With transition-state theory on rev-vdW-DF2//r²SCAN+rVV10, we obtain for the etch step Br2(g) → Br (on its neighbour Si) + Br (on the site's own Si), with the surface's Si-Si parted (the first reaction of Br2 near the Si-Si back bond of (*Si)2(*SiH)SiH) on Si(100) 2×1 with both atoms of every dimer bearing one H (1.18 nm² cell) (remark: r2SCAN+rVV10 missed its lab check on barriers; another bond may react more easily) a log10 of the rate of crossing the barrier in s⁻¹ (from the gas at 1 Torr, per free site, 25 °C) of 1.9, a log10 of the rate of crossing the barrier in s⁻¹ (from the gas at 1 Torr, per free site, 250 °C) of 2.1, a log10 of the rate of crossing the barrier in s⁻¹ (from the gas at 1 Torr, per free site, 600 °C) of 2.3, a log10 of the rate constant of crossing the barrier in s⁻¹ (from the adsorbed state, 25 °C) of 6.2, a log10 of the rate constant of crossing the barrier in s⁻¹ (from the adsorbed state, 250 °C) of 8.9 and a log10 of the rate constant of crossing the barrier in s⁻¹ (from the adsorbed state, 600 °C) of 10.3.
Calculations on a Sn-for-Zr substitution in monoclinic zirconia (P21/c, no. 14) (charge +1, spin 1/2, about C1 symmetry) with DD-PBE0 on HSE06 geometries yield a net spin on all the O atoms of 1.04 electrons, a net spin on all the Sn atoms of -0.01 electrons and a net spin on all the Zr atoms of -0.04 electrons.
Calculations on the reaction HfCl4 → HfCl3* + Cl* at a full inhibitor layer of pentanenitrile (bound by BuCN → C5H8N* + ½ H2; 2.7 per nm²) on pristine W(110) (1.48 nm² cell) with r²SCAN+rVV10 (remark: not checked against measurements; the top may be a constrained point on the way into the layer) yield a transition-state energy (relative to the separated reactants) of -0.30 eV and a shift of the transition-state energy by the inhibitor (inhibited less uninhibited surface, each at its best site) of 2.72 eV.
Calculations on C adlayer on the Mo(111) surface (1.2 nm² cell) with r²SCAN+rVV10//rev-vdW-DF2 (remark: lies above a mixture of thinner and denser layers in rev-vdW-DF2) yield a mean formation energy per adsorbate (3.3 per nm², against CH4(g) and H2(g)) of 1.26 eV.